compound	symmetry	method	result
LiIrNiGa	Imm2	PBEsol+DMFT	maximum long-time d-shell magnetic moment in the paramagnetic phase 0.085 Bohr magnetons; largest instantaneous d-shell magnetic moment 0.992 Bohr magnetons; QP mass enhancement 1.259
Ag2MnPbTe4	I-42m	HSE06	calculated band gap 0.00 eV